Computed values

[GGA-PBEsol] HfS2 (P21/c): calculated density = 6.929 g/cm³, mean NN distance = 2.510 Å, unit cell dimension a = 5.976 Å, lattice constant b = 6.305 Å, cell parameter along the c axis = 6.247 Å, conventional-cell β = 98.85 deg; vs measured: HfS2 (P-3m1): density 6.18 g/cm³ (pycnometry)
[GW (G0W0 from PBEsol)] half-Heusler TiPtGe (F-43m), P = 12 GPa: theoretical band gap = 1.34 eV